| Compound | Space group | Theory | Magnetic moment per atom [μ_B/atom] |
|---|---|---|---|
| Mn3Ga2 | I4/mmm | DFT-r2SCAN | 0.04 |
| tetragonal MnFe4N5 | I-4, no. 82 | DFT-PBEsol | 0.00 |
| c-HfO2 | - | DFT-r2SCAN | 0.00 |
| tetragonal Si3N4 | I-42m, no. 121 | DFT-r2SCAN | 0.00 |